Computed values

## CdSi(BO3)2 in R-3
r²SCAN results
ρ: 4.69 g/cm^3
E_compound − E_competing phases: 53 meV atom⁻¹
atomisation energy per atom: 5.96 eV per atom